Calculated properties

1. P-3m1 MgBr2(0001) on Pnma ThS2(011), fit 2: r2SCAN+rVV10 work of separation per unit area 0.199 J/m^2, shortest distance across the interface 3.28 Å, interface dipole Δ -0.187 eV
2. Ni (001)/polar orthorhombic hafnia-structured ZrO₂ (210) interface: r2SCAN+rVV10 metal–substrate distance 1.48 Å
3. Fe₂LaRaO₅ (Pmm2, orthorhombic): r²SCAN density 7.38 g/cm^3, energy relative to competing phases 46 meV atom⁻¹, cohesive energy Ec 5.68 eV atom⁻¹
4. Au/AlP (110) contact: r²SCAN interface energy per unit area 0.665 J/m^2